| Crystal | Symmetry | Case | Theory | Remark | Result |
|---|---|---|---|---|---|
| Si2Se3S | Cm | N on S's site | hybrid DFT (HSE06) | further charges may be stable | transition level above valence band (0/-1) 0.88 eV; transition level below conduction band (0/-1) 2.01 eV |
| Sr5Mo2N7 | P-1 | N vacancy, site 2i at 0.47 0.35 0.42 | r2SCAN with HSE06 band edges | further charges may be stable | emission width at 300 K (hole capture at charge 0) 0.45 eV |